Simulation summary

Within rev-vdW-DF2, hexagonal WSe2 (tungsten(IV) selenide) in No. 194 (2H phase, sheared along [-12-10] on (10-10), remaining stresses zero) is found to have a true shear stress (at 21% shear strain) of 9.23 GPa, a true shear stress (at 22.8% shear strain) of 9.07 GPa and a true shear stress (at 24.5% shear strain) of 8.79 GPa. Within RPBE, tetragonal TiO2 (titanium(IV) oxide) in No. 136 (rutile-type, [001] shear of (010) planes, otherwise stress-free) is found to have a true shear stress (at 1.4% shear strain) of 1.56 GPa. A periodically ordered alloy containing 1 O_Ge per 16 Ge lattice sites in Ge (germanium) in No. 227 (Ge15O, Imm2, net charge 0, shear plane (111), shear direction [11-2], other σij = 0) was studied in DFT (r2SCAN) (remark: the cell distorts with no load, and only one orientation of that was followed), where its true shear stress (at 1.4% shear strain) equals 0.46 GPa, its true shear stress (at 3.5% shear strain) equals 1.15 GPa, its true shear stress (at 7% shear strain) equals 2.15 GPa, its true shear stress (at 10.5% shear strain) equals 3.01 GPa, its true shear stress (at 14% shear strain) equals 3.69 GPa and its true shear stress (at 17.5% shear strain) equals 4.17 GPa. Within DFT (r2SCAN), hexagonal CdS (cadmium monosulfide) in No. 186 (wurtzite, (10-10)[-12-10] shear, all other stress components relaxed) is found to have a true shear stress (at 21% shear strain) of 2.51 GPa, a true shear stress (at 24.5% shear strain) of 2.63 GPa, a true shear stress (at 26.3% shear strain) of 2.64 GPa, a true shear stress (at 28% shear strain) of 2.63 GPa, a true shear stress (at 29.8% shear strain) of 2.57 GPa and a true shear stress (at 31.5% shear strain) of 2.47 GPa. Within optB88-vdW, hexagonal WS2 (tungsten(IV) sulfide) in No. 194 (2H phase, sheared along [2-1-10] on (0001), remaining stresses zero) is found to have a true shear stress (at 7.9% shear strain) of 0.55 GPa, a true shear stress (at 8.8% shear strain) of 0.52 GPa and a true shear stress (at 10.5% shear strain) of 0.43 GPa. cubic AlP (aluminum monophosphide) in No. 216 (pure shear stress on the (111) plane in the [-1-12] direction) was studied in DFT-PBEsol, where its true shear stress (at 21% shear strain) equals 9.59 GPa and its true shear stress (at 24.5% shear strain) equals 11.1 GPa. hexagonal WC (tungsten monocarbide) in No. 187 (WC-type, (10-10)[0001] shear, other stress components relaxed) was studied in DFT-PBEsol, where its true shear stress (at 15.2% shear strain) equals 34.9 GPa and its true shear stress (at 17.5% shear strain) equals 33.7 GPa. hexagonal ZnS (zinc monosulfide) in No. 186 (wurtzite, (0001)[1-100] shear, all other stress components relaxed) was studied in DFT (r2SCAN), where its true shear stress (at 21% shear strain) equals 5.12 GPa, its true shear stress (at 24.5% shear strain) equals 5.55 GPa, its true shear stress (at 28% shear strain) equals 5.82 GPa, its true shear stress (at 30.2% shear strain) equals 5.91 GPa, its true shear stress (at 31.5% shear strain) equals 5.86 GPa and its true shear stress (at 33.2% shear strain) equals 5.75 GPa. orthorhombic PdSi (palladium monosilicide) in No. 62 (MnP-type, b < a < c, (001)[010] shear, all other stress components relaxed) was studied in DFT (r2SCAN) (remark: the structure may change to another form before the highest stress; past the first instability in r2SCAN), where its true shear stress (at 17.5% shear strain) equals 7.59 GPa, its true shear stress (at 21% shear strain) equals 8.08 GPa, its true shear stress (at 24.5% shear strain) equals 8.76 GPa, its true shear stress (at 26.6% shear strain) equals 8.89 GPa, its true shear stress (at 28% shear strain) equals 8.87 GPa and its true shear stress (at 29.8% shear strain) equals 8.54 GPa. Within RPBE, cubic ZnTe (zinc telluride) in No. 216 (pure shear stress on the (111) plane in the [-1-12] direction) is found to have a true shear stress (at 21% shear strain) of 4.09 GPa, a true shear stress (at 24.5% shear strain) of 4.63 GPa, a true shear stress (at 28% shear strain) of 4.98 GPa, a true shear stress (at 29.8% shear strain) of 4.97 GPa, a true shear stress (at 30.6% shear strain) of 4.93 GPa and a true shear stress (at 31.5% shear strain) of 4.73 GPa. Within DFT (r2SCAN), tetragonal NbAl3 (niobium trialuminide) in No. 139 (D0₂₂, (110)[1-11] shear, other stress components relaxed) is found to have a true shear stress (at 21% shear strain) of 16.3 GPa, a true shear stress (at 23.3% shear strain) of 16.6 GPa, a true shear stress (at 24.5% shear strain) of 16.6 GPa, a true shear stress (at 26.2% shear strain) of 16.1 GPa and a true shear stress (at 28% shear strain) of 14.5 GPa. cubic FeAl (iron monoaluminide) in No. 221 (pure shear stress on the (110) plane in the [001] direction) was studied in DFT-PBEsol, where its true shear stress (at 1.4% shear strain) equals 2.22 GPa, its true shear stress (at 3.5% shear strain) equals 5.49 GPa, its true shear stress (at 7% shear strain) equals 10.6 GPa, its true shear stress (at 10.5% shear strain) equals 15.1 GPa and its true shear stress (at 14% shear strain) equals 18.6 GPa. cubic AlAs (aluminium arsenide) in No. 216 (pure shear stress on the (001) plane in the [100] direction) was studied in DFT-PBEsol, where its true shear stress (at 21% shear strain) equals 9.82 GPa, its true shear stress (at 24.5% shear strain) equals 10.5 GPa, its true shear stress (at 28% shear strain) equals 10.9 GPa and its true shear stress (at 31.5% shear strain) equals 10.6 GPa. Within DFT-PBEsol, cubic SrF2 (strontium difluoride) in No. 225 (fluorite, sheared on the (111) plane in the [11-2] direction, all other stresses relaxed to zero) is found to have a true shear stress (at 1.4% shear strain) of 0.51 GPa, a true shear stress (at 3.5% shear strain) of 1.27 GPa, a true shear stress (at 7% shear strain) of 2.56 GPa, a true shear stress (at 10.5% shear strain) of 3.84 GPa, a true shear stress (at 14% shear strain) of 5.11 GPa and a true shear stress (at 17.5% shear strain) of 6.36 GPa. TiAl3 in I4/mmm (D022 structure, in shear on (001) along [110], other stresses relaxed) was studied in DFT (r2SCAN) (remark: past the first instability in r2SCAN), where its true shear stress (at 21% shear strain) equals 16.6 GPa, its true shear stress (at 22.8% shear strain) equals 16.9 GPa, its true shear stress (at 24.5% shear strain) equals 16.7 GPa and its true shear stress (at 28% shear strain) equals 15.6 GPa. Within DFT (r2SCAN), an ordered alloy with Ge on 1 of 8 In sites in InP in F-43m (neutral In7GeP8 cell of symmetry F-43m, in shear on (111) along [11-2], other stresses relaxed) is found to have a true shear stress (at 1.4% shear strain) of 0.30 GPa, a true shear stress (at 3.5% shear strain) of 0.72 GPa, a true shear stress (at 7% shear strain) of 1.31 GPa, a true shear stress (at 10.5% shear strain) of 1.75 GPa, a true shear stress (at 14% shear strain) of 2.15 GPa and a true shear stress (at 17.5% shear strain) of 2.53 GPa. cubic CoAl (cobalt monoaluminide) in No. 221 (pure shear stress on the (110) plane in the [1-11] direction) was studied in RPBE, where its true shear stress (at 21% shear strain) equals 11.3 GPa, its true shear stress (at 24.5% shear strain) equals 11.8 GPa, its true shear stress (at 28% shear strain) equals 12.3 GPa, its true shear stress (at 31.5% shear strain) equals 12.4 GPa, its true shear stress (at 35% shear strain) equals 12.1 GPa and its true shear stress (at 38.5% shear strain) equals 11.6 GPa. trigonal SnS2 (stannic sulfide) in No. 164 (1T polytype, shear on the (0001) plane along [1-100], all other stress components relaxed) was studied in r2SCAN+rVV10 (remark: the indices depend on the axes' setting, which may be turned 180° about c from the usual one), where its true shear stress (at 1.4% shear strain) equals 0.12 GPa, its true shear stress (at 3.5% shear strain) equals 0.26 GPa, its true shear stress (at 5.2% shear strain) equals 0.34 GPa, its true shear stress (at 6.1% shear strain) equals 0.36 GPa, its true shear stress (at 7% shear strain) equals 0.37 GPa and its true shear stress (at 8% shear strain) equals 0.38 GPa. Within optB88-vdW, HfS2 in P-3m1 (1T polytype, in shear on (0001) along [2-1-10], other stresses relaxed) (remark: the indices depend on the axes' setting, which may be turned 180° about c from the usual one) is found to have a true shear stress (at 1.4% shear strain) of 0.13 GPa, a true shear stress (at 3.5% shear strain) of 0.30 GPa, a true shear stress (at 5.2% shear strain) of 0.42 GPa, a true shear stress (at 6.1% shear strain) of 0.45 GPa, a true shear stress (at 7% shear strain) of 0.48 GPa and a true shear stress (at 8.7% shear strain) of 0.50 GPa. cubic GaSb (gallium(III) antimonide) in No. 216 ([11-2] shear on (111) at fixed hydrostatic p = 4 GPa, other σij relaxed, σ and ε taken with respect to the unsheared state at p) was studied in DFT (r2SCAN), where its true shear stress (at 21% shear strain) equals 3.62 GPa, its true shear stress (at 24.5% shear strain) equals 3.65 GPa, its true shear stress (at 26.3% shear strain) equals 3.67 GPa, its true shear stress (at 28% shear strain) equals 3.66 GPa, its true shear stress (at 29.8% shear strain) equals 3.60 GPa and its true shear stress (at 31.5% shear strain) equals 3.50 GPa. Within DFT (r2SCAN), RuSi in Pm-3m (in shear on (110) along [1-11], other stresses relaxed) is found to have a true shear stress (at 1.4% shear strain) of 1.79 GPa, a true shear stress (at 3.5% shear strain) of 4.68 GPa, a true shear stress (at 7% shear strain) of 9.69 GPa and a true shear stress (at 10.5% shear strain) of 14.1 GPa. Within RPBE, hexagonal SnAu in No. 194 (NiAs-type, (0001)[1-100] shear, other stress components relaxed) is found to have a true shear stress (at 1.4% shear strain) of 0.32 GPa, a true shear stress (at 3.5% shear strain) of 0.77 GPa, a true shear stress (at 7% shear strain) of 1.42 GPa, a true shear stress (at 10.5% shear strain) of 1.93 GPa, a true shear stress (at 12.2% shear strain) of 2.08 GPa and a true shear stress (at 13.1% shear strain) of 2.11 GPa. tetragonal In (indium metal) in No. 139 (body-centered tetragonal, relaxed shear in the (011)[1-11] system) was studied in DFT-PBEsol (remark: in r2SCAN the structure is unstable, or nearly so, even before it's strained; so low a stress is rough, and there may be a later peak), where its true shear stress (at 1.4% shear strain) equals 0.07 GPa, its true shear stress (at 3.5% shear strain) equals 0.19 GPa, its true shear stress (at 7% shear strain) equals 0.40 GPa, its true shear stress (at 10.5% shear strain) equals 0.54 GPa, its true shear stress (at 14% shear strain) equals 0.62 GPa and its true shear stress (at 17.5% shear strain) equals 0.62 GPa. BN in P63/mmc (layered hexagonal structure, in shear on (10-10) along [-12-10], other stresses relaxed) was studied in optB88-vdW (remark: past the first instability in r2SCAN+rVV10), where its true shear stress (at 3.5% shear strain) equals 11.9 GPa, its true shear stress (at 7% shear strain) equals 23.6 GPa, its true shear stress (at 10.5% shear strain) equals 34.9 GPa, its true shear stress (at 14% shear strain) equals 45.7 GPa, its true shear stress (at 17.5% shear strain) equals 56.0 GPa and its true shear stress (at 21% shear strain) equals 65.2 GPa.